Simulation summary

Formula  Space group  System  Method  E_vac − EF [eV]
Sc3Sb2Se  C2/m, No. 12  (10-1) face  r²SCAN  3.69
Ga2Ti6N  P-3m1, No. 164  (10-10) face  r²SCAN  4.24
L12 Ni3Si  -  (221) face, spin polarisation off  r²SCAN  4.72
Ag2KTe2  P21/m, No. 11  (100) face  r2SCAN+rVV10  4.56
ThAl3  P63/mmc  (30-31) surface  r²SCAN  3.68
BaPd3Au2  P6/mmm  (30-31) surface  r²SCAN  3.84
Sn2RuLa  Cmcm, No. 63  (010) face  r²SCAN  2.91
one-dimensional long-period superstructure PdCu3  P4/mmm  (111) surface  r²SCAN  4.45